Calculated properties

Compound; Symmetry; Case; Method; Remark; Result
LaMgNi2Ga2; P-3m1; under 9 GPa pressure; MS-PBEl; -; density of states within about 0.2 eV of the Fermi level 0.559 states/eV per atom
CoPd5; P-62m; -; MEAM (force field); -; "shear modulus (Hill average) 75.91 GPa; Young's modulus (Hill average) 205.6 GPa; elastic constant C11 350.4 GPa; elastic constant C12 196.7 GPa; elastic constant C13 160.2 GPa; elastic constant C33 375.5 GPa"
KAu; Cmcm; -; PBEsol; -; calculated band gap 0.00 eV
tetragonal barium tungstate; -; [110]–[001] shear strain: +3.6%; PBE0+SOC; -; calculated band gap 7.15 eV
ScGaN2; P-3m1; using the ScAlN2 cell parameters; PBEsol0; -; calculated band gap 2.07 eV
MnGa; P2_13; -; HISS; doubtful; volume 17.3 Å³ per atom
Zr2Rh2AsP; P-4m2; -; PBEsol; -; bulk modulus 169 GPa
Sc4ZrC4; I4/m; -; OFR2; doubtful: it includes the strain energy of another functional's geometry; energy of formation -0.60 eV per atom
ZrPdAuZn; F-43m; -; HSE06; doubtful: it includes the strain energy of another functional's geometry; energy of formation -0.63 eV per atom
GePb2Si2C4Sn; P1; +1% axial strain in the [001] direction; HSE06; -; "calculated smallest direct gap 1.234 eV; energy relative to the unstrained cell 1.142 meV/atom; uniaxial stress, positive in tension 2.283 GPa"
BaZn2GaGe; I-4m2; -; PBEsol; -; calculated band gap 0.00 eV
YSc2InN4; Cmmm; +1% biaxial strain in the (001) plane, other dimensions held; revTPSS; -; "energy relative to the unstrained cell 3.029 meV/atom; mean in-plane stress, positive in tension 4.279 GPa"